Computed values

| Compound | Symmetry | Case | Theory | Remark | Highest zone-center phonon frequency [cm⁻¹] |
|---|---|---|---|---|---|
| K2AlInO4 | P2/m | on the lattice of K2ScInO4 | r2SCAN | without LO-TO splitting | 512 |